Simulation summary

## YRh2Si in R-3m, #166
r2SCAN+rVV10 results
spin polarization of the current (negative for minority spin): 0.0 %
root mean square Fermi velocity: 4.24 10⁵ m/s
smallest principal plasma frequency: 2.52 eV
resistivity–mean free path product: 16.9 10⁻¹⁶ Ω m²
best-axis resistivity scaling figure of merit ρ0 × λ: 8.7 10⁻¹⁶ Ω m²
worst-axis ρλ product: 31.6 10⁻¹⁶ Ω m²

## PdBe in P213, #198
r2SCAN results
spin polarization of the current (negative for minority spin): 0.0 %
smallest principal plasma frequency: 4.65 eV
highest Drude plasma frequency along any direction: 4.65 eV
resistivity–mean free path product: 13.3 10⁻¹⁶ Ω m²
best-axis resistivity scaling figure of merit ρ0 × λ: 13.3 10⁻¹⁶ Ω m²
worst-axis ρλ product: 13.3 10⁻¹⁶ Ω m²